Computed values

(110)-oriented half-Heusler HfRhSb surface in F4̄3m, no. 216, HfRhSb termination above HfRhSb
functional: r2SCAN meta-GGA
offset of occupied surface levels above the VB edge: 0.18 eV
unoccupied surface-state depth (Ec − Ess): 0.80 eV
mean of the two principal surface stresses (tension positive): 1.7 N/m

ZnAlAsS in R3m, no. 160, V_S
functional: r²SCAN with HSE06 band edges
remark: further charges may be stable
(2+/0) transition level above the valence band: 0.77 eV
(2+/0) transition level below the conduction band: 1.50 eV
(0/2-) transition level above the valence band: 1.83 eV
(0/2-) transition level below the conduction band: 0.44 eV

hexagonal BN, Fᵢ
functional: r²SCAN+rVV10 with HSE06 band edges
remark: further charges may be stable
zero-phonon line for electron capture in charge state 0: 4.08 eV
structural relaxation energy after a defect of charge 0 captures an electron: 0.94 eV
mean phonon energy ħω for electron capture at q = 0: 107 meV
classical activation energy for non-radiative electron capture by a centre of charge 0: 2.64 eV
PL peak position for radiative electron capture by the 0 charge state: 3.14 eV
FWHM at room temperature of the luminescence from electron capture by a centre of charge 0: 0.76 eV

Cd2ZnTe3 in Cc, Li on Cd's site, site 4a at 0 0.08 0, in the growth that favours it most
functional: r²SCAN+rVV10 with HSE06 band edges
defect formation energy with EF halfway between the VBM and CBM: 0.08 eV

(100)-oriented Sr₃Ti₂VO₉ surface in C2/m, no. 12, a half layer of O termination above SrTi
functional: r²SCAN+U
calculated Eg(surface): 0.77 eV

Al₂SbAs in I4̄2d, no. 122, neutral V_Al, aluminum chemical potential at its upper limit
functional: r²SCAN+rVV10
energy of formation with atoms fixed at their unrelaxed positions: 4.04 eV

Ba2MgMoO6 in Fm-3m, neutral Mg vacancy, Mg-rich
functional: r2SCAN meta-GGA
energy of formation with atoms fixed at their unrelaxed positions: 10.18 eV
change in total magnetic moment: 0.0 Bohr magnetons

Co₂N in Pnnm, no. 58, dilute Zr_Co
functional: r2SCAN meta-GGA
remark: with a chemical potential of 0.0 eV for the replaced atom
solution energy relative to the elemental solute: -1.97 eV